Computed values

Crystal & Space group & Functional & Result \\
\hline
AcI$_2$Cl & Cmcm & r²SCAN+rVV10 & hole DOS mass m$_{dh}$ 4.5 mₑ; valence band effective density of states N$_v$ at room temperature 2.4e+20 cm^-3; energy separation between the two highest valence bands 0.00 eV \\
HfPt$_8$Cu$_2$ & C2/m & DFT (r2SCAN) & absorption cross section per particle volume (C$_{abs}$/V) for a small sphere immersed in water, 400 to 700 nm 14 μm²/μm³; absorption cross section per particle volume (C$_{abs}$/V) for a small sphere immersed in water, 700 to 1350 nm 2.9 μm²/μm³ \\
hafnium titanate & P2$_1$2$_1$2 & DFT (r2SCAN) & electron band mass 5.60 mₑ \\
CrMn2Fe & Fm-3m & DFT (r2SCAN) & ΔH$_f$ 0.05 eV per atom \\
Ba6Rh2Ag & P-31m & DFT (r2SCAN) & minimum Ba–Rh interatomic distance 3.06 angstrom; minimum Ba–Ag interatomic distance 3.46 angstrom \\
Tl$_2$Cr$_3$Te$_6$ & C2/m & r²SCAN+rVV10 & thallium site moment -0.04 Bohr magnetons \\
Rb(HF)(H2PO4) & Pna21 & DFT (r2SCAN) & electron band mass 0.53 mₑ \\
Fr$_2$CaSnCl$_6$ & Fm$\bar{3}$m & r²SCAN+rVV10 & mean atomic volume 32.9 Å3/atom \\
Li2TeI6 & R-3 & r²SCAN+rVV10 shifted to the HSE06 gap & static index of refraction (electronic only) 2.69; clamped-ion dielectric permittivity ε(∞) 7.24; n(589 nm) 3.26; optical birefringence (λ → ∞) 0.053; refractive-index anisotropy at 589 nm 0.123; threshold energy for direct absorption of 1 per micrometer 2.59 eV \\
CaPuO$_4$ & R$\bar{3}$m & DFT (r2SCAN) & plutonium site moment 1.94 Bohr magnetons \\
TlHgI & P4/nmm & r²SCAN+rVV10 & minimum Tl–I interatomic distance 3.33 angstrom; first-neighbor distance r(Hg–Hg) 3.40 angstrom \\
Rb2BeGeCl6 & R3m & r²SCAN+rVV10 shifted to the HSE06 gap & threshold energy for direct absorption of 1 per micrometer 4.65 eV; calculated absorption onset energy minus bandgap 0.18 eV; threshold energy for direct absorption of 10 per micrometer 4.77 eV; optical absorption coefficient for vertical transitions at a wavelength of 589 nm 0.00 per μm; limiting efficiency of a 0.5-micrometre-thick solar cell based on the direct absorption spectrum 0.0 % \\
Y$_2$NiGe$_4$ & Amm2 & DFT (r2SCAN) & bulk elastic modulus 90 GPa \\
Sr$_4$CaMg & C2/c & DFT (r2SCAN) & mean atomic volume 50.1 Å3/atom \\
C$_{10}$H$_{20}$O$_4$ & P$\bar{1}$ & r²SCAN+rVV10 & average QTAIM charge of C 0.31 e; average QTAIM charge of H 0.08 e; average QTAIM charge of O -1.17 e \\
FeZnSb$_6$ & C2/m & r²SCAN+rVV10 & DOS(E$_F$) 0.48 per eV per atom \\